Calculated properties

* AgCr(SO4)2 [C2/m]: r²SCAN+U shifted to the HSE06 gap refractive index at long wavelengths 1.75, electronic permittivity 3.08, refractive index at 589 nm 1.78, birefringence at long wavelengths 0.035, birefringence at 589 nm 0.044, Abbe number 35
* Zn2AgPt [Pmmm, no. 47]: r2SCAN meta-GGA mean Bader basin volume (Pt) 19.1 Å³, mean Bader basin volume (Ag) 17.1 Å³, mean Bader basin volume (Zn) 11.6 Å³
* Fr3MnBr5 [I4/mcm]: r²SCAN+U+rVV10 mean Bader charge (Fr) 0.85 e, mean Bader charge (Mn) 1.28 e, mean Bader charge (Br) -0.77 e
* In2ZnAu [Amm2, no. 38]: r2SCAN meta-GGA colour CIELAB (L*) 93, colour CIELAB (a*) -1, colour CIELAB (b*) 1, colour CIELAB (C*) 2
* Cr5InS8 [P1, no. 1]: r2SCAN meta-GGA band centre from the valence band top (filled shells, S 3p) -2.97 eV
* Au5Pd3La4 [Pm, no. 6]: r2SCAN meta-GGA elastic constant (C44) 28.1 GPa, elastic constant (C55) 13.7 GPa, elastic constant (C66) 28.5 GPa, elastic constant (C15) -0.5 GPa, elastic constant (C25) 0.0 GPa, elastic constant (C35) -1.9 GPa
* Ca5MnO6 [C2/m]: r²SCAN+U shifted to the HSE06 gap onset of direct absorption at 1 per μm 5.08 eV, calculated onset above band gap 0.64 eV, onset of direct absorption at 10 per μm 5.93 eV, direct absorption at 589 nm 0.00 per μm, efficiency of an ideal solar cell 0.5 μm thick by direct absorption 0.0 %
* Ti3ZrN4 [Pm-3m, no. 221]: r2SCAN meta-GGA plasma frequency 7.47 eV, rms Fermi velocity 7.19 ×10⁵ m/s, resistivity times mean free path 6.46 ×10⁻¹⁶ Ω m²